First-principles data

The (110) facet of orthorhombic NiFe3B2 (#42) (5.4 Å film) was studied in PBEsol, where its nearest-neighbor distance averaged over all atoms equals 2.043 Å, its vertical distance between the film's topmost and bottommost nuclei equals 4.632 Å and its shortest interatomic distance equals 1.958 Å.
The (001) facet of beta-tin silicon (#141) (4.6 Å film) was studied in PBEsol, where its nearest-neighbor distance averaged over all atoms equals 2.409 Å, its vertical distance between the film's topmost and bottommost nuclei equals 2.888 Å and its shortest interatomic distance equals 2.381 Å.
A sheet of NbWSe4 (C2/m) (2 layers) was studied in PBE+D3(BJ), where its nearest-neighbor distance averaged over all atoms equals 2.548 Å, its distance between the outermost atomic planes equals 9.783 Å and its average spacing between adjacent layers equals 6.327 Å.
Within LDA, the (001) facet of monoclinic ordered CoGe0.5Si0.5 (#4) (17.8 Å film) is found to have a nearest-neighbor distance averaged over all atoms of 2.282 Å, a vertical distance between the film's topmost and bottommost nuclei of 17.15 Å and a shortest interatomic distance of 2.183 Å.
Within rev-vdW-DF2, a 2D sheet of orthorhombic ordered MoSe0.5Te1.5 (#31) (2 layers) is found to have a nearest-neighbor distance averaged over all atoms of 2.639 Å, a distance between the outermost atomic planes of 10.69 Å and an average spacing between adjacent layers of 6.979 Å.
A sheet of SnO (Pmn21) (2 layers) was studied in PBE+D3(BJ), where its nearest-neighbor distance averaged over all atoms equals 2.156 Å and its average spacing between adjacent layers equals 5.778 Å.
A 2D sheet of monoclinic SnGeBi4Te8 (#12) (2 layers) was studied in rev-vdW-DF2, where its nearest-neighbor distance averaged over all atoms equals 3.062 Å, its distance between the outermost atomic planes equals 25.14 Å and its average spacing between adjacent layers equals 13.94 Å.
Within PBEsol, the (0001) facet of hexagonal Ru3Re (#194) (6.4 Å film) is found to have a nearest-neighbor distance averaged over all atoms of 2.575 Å, a vertical distance between the film's topmost and bottommost nuclei of 4.128 Å and a shortest interatomic distance of 2.563 Å.